Calculated properties

According to r2SCAN+rVV10//rev-vdW-DF2, the reaction Si3H8* → SiH3SiHSiH3* + H* on Ru/Si-terminated CsCl-type RuSi(110) precovered with 1.2 dmbd per nm² (1.7 nm² cell, dmbd: 2,3-dimethylbutadiene) (remark: the same calculation in rev-vdW-DF2 missed its lab check on clean surfaces' barriers; the surface itself rearranges) has an energy of the transition state relative to the gas-phase reactant of -3.25 eV. According to RPBE//rev-vdW-DF2, CH3OH(ads) → CH3(ads) + OH(ads) on F-covered Ir(111), initial F coverage 13.6 atoms nm⁻² (1.03 nm² cell) (remark: any barrier to entering the layer is left out; only an estimate, as no saddle converged) has an energy of the transition state relative to the gas-phase reactant of 0.74 eV. At the r2SCAN+rVV10//rev-vdW-DF2 level, the surface reaction HCOOH_ads → CHOH_ads + O_ads on Mo(110) with 5.3 × 10¹⁴ cm⁻² of preadsorbed Br (1.12 nm² cell) (remark: the same calculation in rev-vdW-DF2 missed its lab check on clean surfaces' barriers; the barrier may be too high, as the path starts above the reactants' lowest state; any barrier to entering the layer is left out) shows an energy of the transition state relative to the gas-phase reactant of -0.88 eV. According to RPBE//rev-vdW-DF2, the reaction SiCl3CH3* → SiCl2CH3* + Cl* on Si-terminated Mo3Si(110) has an energy of the transition state relative to the gas-phase reactant of 1.03 eV. At the RPBE//rev-vdW-DF2 level, the surface reaction SiH(CH3)3_ads → SiH(CH3)2_ads + CH3_ads over Ru(0001) (remark: it probably has a faster way to split) shows an energy of the transition state relative to the gas-phase reactant of 1.89 eV. At the r2SCAN+rVV10//rev-vdW-DF2 level, MoO2Cl2* → MoO2Cl* + Cl* on O-precovered, Si-terminated tetragonal MoSi2(112) (12.1 O/nm²) (1.24 nm² cell) (remark: the same calculation in rev-vdW-DF2 missed its lab check on clean surfaces' barriers; the layer has a lower arrangement that the search missed; the saddle has no imaginary mode on a rigid slab; the surface itself rearranges; the layer rearranges into a higher form than its reference, and a lower one may exist; may include a further rebuilding of the surface; DFT didn't follow the whole path) shows an energy of the transition state relative to the gas-phase reactant of 0.31 eV. At the rev-vdW-DF2 level, the reaction Cu(hfac)(vtms)* → Cu(CF3C(O)CC(CF3)O)(vtms)* + H* on Al-terminated θ-CuAl2(001) precovered with 5.5 CH3 per nm² (1.83 nm² cell, hfac: hexafluoroacetylacetonate, vtms: vinyltrimethylsilane, SiC5H12) (remark: this method missed its lab check on clean surfaces' barriers; the surface itself rearranges; the layer rearranges into a higher form than its reference, and a lower one may exist) shows an energy of the transition state relative to the gas-phase reactant of -0.06 eV and an energy of the transition state less that on the clean surface, both relative to the gas of 1.61 eV. According to RPBE//rev-vdW-DF2, CH3CH2CH2CH3* dissociation into CH3CH2CH2CH2* and H* on the Si-terminated C49-TiSi2(021) surface (a < c < b) has an energy of the transition state relative to the gas-phase reactant of 2.14 eV.